First-principles data

| Compound | Space group | Method | Result |
|---|---|---|---|
| Sr3Pt4As4 | Immm, #71 | r²SCAN | L* value 75; redness (a*) -1; b* 15; metric chroma C*ab 15 |
| Ca3MgGa2 | P4/mmm | r²SCAN | absorption cross section per particle volume (C_abs/V) for a small sphere immersed in water, 400 to 700 nm 29 μm²/μm³; absorption cross section per particle volume (C_abs/V) for a small sphere immersed in water, 700 to 1350 nm 4.9 μm²/μm³ |
| TaRu2Zn | Fm-3m, #225 | r²SCAN | wavelength of the dip in reflectivity 470 nm; reflectivity at the dip wavelength 45 % |
| Ba4HgI5 | Immm, #71 | r2SCAN+rVV10 | mean atoms-in-molecules (AIM) basin volume for Ba 30.9 Å3; mean atoms-in-molecules (AIM) basin volume for Hg 57.2 Å3; mean atoms-in-molecules (AIM) basin volume for I 56.0 Å3 |
| La6Pt5Au | C2/m | r²SCAN | worst-axis resistivity scaling figure of merit ρ0 × λ 17.4 ×10⁻¹⁶ Ω m² |
| CsTbCdTe3 | Cmcm | r2SCAN+rVV10 shifted to the HSE06 gap | zero-frequency electronic refractive index 2.54; optical permittivity ε_opt 6.45; real refractive index (589 nm) 2.82; long-wavelength Δn 0.165; birefringence value (Δn) at λ = 589 nm 0.274; E_onset (direct absorption, α = 1/μm) 2.33 eV |
| Hf2TiAgN | P4/mmm, #123 | r²SCAN | computed energy gap including spin-orbit interaction 0.00 eV |
| Zr10Sn3Sb3 | P-62m, #189 | r²SCAN | average Bader charge of Zr 1.05 e; average Bader charge of Sn -1.74 e; average Bader charge of Sb -1.77 e |